Calculated properties

Formula; System; Theory; Remark; Bader effective charge of the reacting N atom at the reaction's saddle point [e]; Bader effective charge of the reacting F atom at the reaction's saddle point [e]; Bader effective charge of the reacting H atom at the reaction's saddle point [e]
GaN(101̄0) surface with one NH₂ on every surface Ga atom and one H on every surface N atom; "etch step *Ga + *NH2 + HF(g) → *Ga-F + NH3(g) (HF turning NH2 into NH3; once the site has reacted with 1 HF), 0.99 nm² surface cell"; r2SCAN+rVV10; "the saddle covers only a later part of the step; the saddle may be that of another motion; charges from the smooth valence density"; -1.39; -0.81; 0.69